Computed values

## Rh₁₀ZnCd (space group I4/mmm, tetragonal)
DFT (LDA) results
remark: doubtful: it includes the strain energy of another functional's geometry
energy relative to the composition-weighted average of Rh₅Zn and Rh₅Cd in their P4/mmm forms: 10.81 meV/atom